amorphous In-Ga-Zn oxide (In:Ga:Zn = 10:1:1), O atom (bonded to 3 In at 2.01 to 2.22 Å), defect-free, quenched sample 4 by r2SCAN (remark: such values missed their lab check; a learned potential made the glass) → quadrupole coupling C_Q of ¹⁷O 3.81 MHz, field-gradient asymmetry η 0.72
gas-phase ion-pair formation e⁻ + SiMe(OH) → SiMe⁺ + OH⁻ + e⁻ by r2SCAN-D4//ωB97X-D3(BJ) (remark: not checked against measurements) → thermochemical threshold energy at 0 K 10.64 eV
amorphous InGaZnO_x (In/Ga/Zn molar ratio 5/1/3), O atom (bonded to 2 In and 2 Zn; 3.23 Å from the defect) at interstitial H (charge -1; as a hydroxyl; nearest metals Zn at 2.4 Å, Zn at 2.5 Å, In at 2.5 Å, In at 2.9 Å and In at 3.3 Å) by HSE06 on r2SCAN geometries (remark: such values missed their lab check; a learned potential made the glass; it may ionize in a larger cell; metals trap two of the electrons, and in HSE06 such forms are almost never as stable as charge +1; includes a lasting rearrangement of the glass) → quadrupole coupling C_Q of ¹⁷O -3.08 MHz
Ge-Ge scission by OH⁻(aq) (Ge model cluster: GeH2F-GeH3), with 3 extra explicit water molecules and 1 M etchant, via an associative route by LC-ωPBE-D3(BJ)/SMD//B3LYP-D4 (remark: this method missed its lab check; no saddle was found, so a constrained structure stands in for it) → Gibbs energy of the second transition state relative to the separated reactants (Ge-Ge breaks, 25 °C) 88.7 kJ/mol
wurtzite AlN with Sc on 41.7% of the cation sites, stress-free, one quasi-random Al28Sc20N48 cell by LDA → longitudinal sound speed along c at open circuit 7.99 km/s
initially bare Ru(0001), after adsorbing 15.9 O per nm², removal of one surface atom as RuO4(g), 0.76 nm² cell by rev-vdW-DF2//r2SCAN+rVV10 (remark: not checked against measurements; an upper bound) → removal energy (at the easiest site found, with any ligands taken from the surface) 5.54 eV
clean amorphous InGaZnO4 with adsorbed SiCl4, non-dissociative adsorption, θ = 0.86 nm⁻² by r2SCAN+rVV10 (remark: not checked against measurements; one small patch, and a learned potential made the glass; at best metastable, as a reacted form is lower in r2SCAN+rVV10) → adsorption energy (negative if bound) -1.37 eV
diamond-cubic Ge in Fd-3m, O on Ge's site, charge -2, O relaxed off the site, like an interstitial beside a vacancy by r2SCAN (remark: rough, as its electronic state depends on the k-points) → distance from O to Ge (the 2 nearest Ge among the neighbors of O and of its starting site) 1.83 Å, distance from O to Ge (the 3rd nearest Ge among the neighbors of O and of its starting site) 2.88 Å, distance from O to Ge (the 4th nearest Ge among the neighbors of O and of its starting site) 3.07 Å, distance from O to Ge (the 5th to 6th nearest Ge among the neighbors of O and of its starting site) 3.22 Å
pristine Ru(0001) compared to a-SiO2 with a surface OH density of 4.1 per nm², initial uptake of tricarbonyl(trimethylenemethane)ruthenium after the inhibitor butylamine (100 Pa; a layer with a one-molecule gap in each cell wherever it stays), P_prec = 10 Pa by transition-state theory on r2SCAN+rVV10 (no better than guessing on published processes) (remark: this method missed its lab check on sticking probabilities; first steps on ideal surfaces, not a film's selectivity; one patch of a glass that a learned potential made; the limits are for a further step that takes 1 s or no time; the reference surface relaxed to a lower form; the slab has a lower form; this approach missed its lab check on selectivity; uptake on Ru(0001) may be too high) → lower limit of log10 of the uptake rate on Ru(0001) over that on SiO2 (250 °C) 7.3, lower limit of log10 of the uptake rate on Ru(0001) over that on SiO2 (350 °C) 7.0, upper limit of log10 of the uptake rate on Ru(0001) over that on SiO2 (250 °C) 8.8, upper limit of log10 of the uptake rate on Ru(0001) over that on SiO2 (350 °C) 10.3
amorphous SiO2 with 4.1 OH/nm², ethanol adsorbed, 1.45 nm² periodic slab, gas held at 10 Pa by transition-state theory on HSE06-D3(BJ)//r2SCAN+rVV10 (remark: not checked against measurements; one patch of a glass that a learned potential made; the slab has a lower form) → log10 of the equilibrium fractional coverage by the intact molecule, ignoring reactions (250 °C) -3.7
SiMe3(NMe2) adsorbed on Si(111), with one Cl on each top Si atom, non-dissociative adsorption, θ = 0.87 nm⁻² by r2SCAN+rVV10 → deformation energy of the surface 0.00 eV, deformation energy of the adsorbate 0.00 eV, interaction energy of the deformed adsorbate and surface -0.45 eV, nonlocal dispersion term of the adsorption energy -0.31 eV
ruthenium monosilicide in Pm-3m, (100) slab, Ru atom 1.18 Å beneath the outermost atom of a slab with a stepped cut, thickness 17.5 Å, in-plane cell 4.12 Å × 4.12 Å by r2SCAN (remark: r2SCAN probably overstates the clean faces' magnetism) → Bader charge -0.91 e, shortest Ru-Si distance 2.376 Å
polar orthorhombic (space group No. 29) HfO2 co-substituted with Y (3.12% of cation sites) and Gd (3.12% of cation sites) plus compensating O-site vacancies (1.56% of O sites), cell relaxed to zero stress, single Hf30YGdO63 SQS, lowest-energy polarization inversion path found with no imposed uniformity, 32 f.u. by HSE06 on r2SCAN+rVV10 geometries (remark: 4f levels left out) → calculated band gap (at the transition state) 5.04 eV
gas-phase electron-impact dissociative ionization e + FeH(CO)3 → FeH(CO)2⁺ + CO + 2e by ωB97M-V//ωB97X-D3(BJ) (remark: not checked against measurements; far from the other functionals; a ground state's spin is unsure; a structure keeps a stray imaginary mode) → thermochemical threshold energy at 0 K 8.63 eV
nitrogen substituting for oxygen in amorphous indium gallium oxide with In:Ga = 1:1, charge +1, as N bonded to an O, with O bonded to In at 2.12 Å, In at 2.24 Å, and N bonded to Ga at 1.95 Å, Ga at 1.95 Å, In at 2.25 Å by r2SCAN (remark: a learned potential made the glass) → O-N bond length 1.488 Å, highest harmonic wavenumber of the defect's atoms, with the host held 859 cm-1, Bader charge of that O -0.88 e, Bader charge of that N -0.91 e
CH3CHCHCCH(ads) → CH3CCHCCH(ads) + H(ads) on the Mo(321) surface by RPBE//rev-vdW-DF2 (remark: not checked against measurements) → reaction energy (each species adsorbed separately) -0.76 eV
O3(ads) → O2(ads) + O(ads) on the Cu(111) surface by rev-vdW-DF2 (remark: this method missed its lab check; it probably has a faster way to split) → activation barrier from the adsorbed reactant 0.03 eV, energy of the transition state relative to the gas-phase reactant -2.40 eV
splitting of a free YI3 molecule into neutral YI2 and I fragments by CCSD(T)//ωB97X-D3(BJ) (remark: not checked against measurements) → bond dissociation energy at 0 K 3.86 eV
AlN(0001), with NH2 on three in four of the top Al atoms and NH3 on the rest, reaction N-H* + MoO2(acac)2 → N-MoO(OH)(acac)2* (MoO2(acac)2 = bis(acetylacetonato)dioxomolybdenum), 1.00 nm² cell, gas at 10 Pa by transition-state theory on HSE06-D3(BJ)//r2SCAN+rVV10 (remark: r2SCAN+rVV10 missed its lab check on sticking probabilities; a higher saddle may lie on the way; crowded by its periodic images; other bonds change too; the polar slab has an unscreened field; the product can fall back, so it assumes a further step that takes 1 s; with estimated vibrations) → log10 of the net rate per site in s⁻¹, ignoring competing reactions (150 °C) -8.0, log10 of the net rate per site in s⁻¹, ignoring competing reactions (250 °C) -9.8, log10 of the net rate per site in s⁻¹, ignoring competing reactions (350 °C) -11.0, log10 of the net rate per site in s⁻¹, ignoring competing reactions (450 °C) -11.8
gaseous IrO3⁻, triplet, anion of: iridium trioxide by PBE0-D3(BJ)//ωB97X-D3(BJ) (remark: the singlet is spin-contaminated, so the true gap is probably about twice this) → electronic energy of the singlet relative to the triplet 0.37 eV
rhenium in P63/mmc, γ-line for a rigid shift of 1/3[1-100] on the (0001) plane, ε_∥ = +2% (biaxial, in-plane, tension positive) by r2SCAN → slip vector length 1.625 Å
H2S adsorbed on fluorinated bixbyite Y2O3(111) with 9.3 F per nm², non-dissociative adsorption, θ = 0.52 nm⁻² by r2SCAN+rVV10 (remark: one of several forms of this termination; at best metastable, as a reacted form is lower in r2SCAN+rVV10) → net Bader charge on the adsorbate 0.06 e, vacuum level shift on adsorption -0.21 eV
perovskite cell of 8 SrTiO3 units with 2 of its strontium atoms replaced by barium, one quasi-random cell, stress-free, space group Cm, pseudocubic axes a ≤ b ≤ c, single domain at 0 K and fixed strain by PBEsol (remark: the same calculation in r2SCAN+rVV10 missed its lab check; the cell is polar, so this may be a frozen ferroelectric's response; omits the quantum motion that keeps real SrTiO3 non-polar) → lowest principal static permittivity 91.7, middle principal static permittivity 175, highest principal static permittivity 443
gas-phase ion-pair formation e⁻ + SnCl3(OSiMe3) → SnCl3⁻ + OSiMe3⁺ (rearranged) + e⁻ by PBE0-D3(BJ)//ωB97X-D3(BJ) (remark: not checked against measurements) → thermochemical threshold energy at 0 K 5.74 eV
N on O's site in amorphous In-Ga-Zn oxide (In:Ga:Zn = 2:1:1), at an O site originally bonded to Zn at 1.94 Å, In at 2.12 Å, In at 2.14 Å, In at 2.19 Å by DD-PBE0 (remark: a learned potential made the glass; not checked against measurements, and a related check on crystals missed; a single hole may be bound too weakly; one site in one model) → transition level below conduction band (+1/0) 0.93 eV, transition level below conduction band (0/-1) 1.57 eV, transition level above valence band (+1/0) 2.22 eV, transition level above valence band (0/-1) 1.59 eV
N2H4 on clean monoclinic ZrO2(-111), non-dissociative adsorption, θ = 0.75 nm⁻² by r2SCAN+rVV10 → shortest bond from adsorbate N to surface Zr 2.48 Å, shortest hydrogen bond (N-H···O, from the adsorbate's H to the acceptor) 1.88 Å, largest change in N-H bond length on adsorption 0.028 Å, largest change in N-N bond length on adsorption 0.019 Å
orthorhombic (Pca2_1) Hf0.5Zr0.5O2(001) ferroelectric capacitor with W(110) electrodes at zero bias, monodomain layer 8 cation planes thick, ordered cation sublattice, abrupt junctions, bcc W strained to be commensurate with the layer, P measured from cubic fluorite, N-rich upper interface (1/2 extra per outermost cation), polarized away from it by RPBE on r2SCAN+rVV10 geometries (remark: not checked against measurements) → out-of-plane electric field in the film (negative if it opposes the polarization) 0.6 MV/cm
HfOF2 (amorphous), reaction HfBr2* + F* + SiBr4(g) → HfBr3* + SiFBr3(g) at a top Hf atom (originally bonded to 6 F), cell area 1.39 nm² by RPBE//r2SCAN+rVV10 (remark: not checked against measurements; a state may be metastable; one site of one small amorphous model) → reaction energy of the ligand's uptake 0.33 eV
(La, Al) co-substituted perovskite SrTiO3 (1 La on Sr sites and 1 Al on Ti sites per 4 formula units), energetically most favorable arrangement found, (001) epilayer at +1% biaxial strain, P1 space group, pseudocubic frame with a ≤ b by PBEsol on r2SCAN+rVV10 geometries (remark: this method missed its lab check; for one orientation of the dopants) → optical permittivity along a 5.75, optical permittivity along b 5.65, optical permittivity along c 5.74
gas-phase electron-impact dissociative ionization e + SiF2(NCO) → SiF2⁺ + NCO + 2e by CCSD(T)//ωB97X-D3(BJ) (remark: not checked against measurements) → thermochemical threshold energy at 0 K 13.73 eV
titanium disilicide in Fddd, N at a vacancy trap on the Si sublattice, N coordination: 1 Si + 3 Ti, incl. E_f(V_Si) vs. elemental Si, N source: NH3, H2 released by RPBE on rescaled r2SCAN geometries (remark: not checked against measurements) → solution energy (without zero-point energy) 3.11 eV, solution energy (with zero-point energy from r2SCAN) 2.69 eV
zinc-blende GeSi, Ge-site Br (Br(Ge)) by DD-RSH-CAM → distance from the Br atom to its nearest neighbour, Si (charge +1) 2.56 Å, displacement of the Br atom from the lattice site (charge +1) 0.09 Å, distance from the Br atom to its nearest neighbour, Si (charge 0) 2.55 Å, displacement of the Br atom from the lattice site (charge 0) 0.60 Å, distance from the Br atom to its nearest neighbour, Si (charge -1) 2.40 Å, displacement of the Br atom from the lattice site (charge -1) 1.30 Å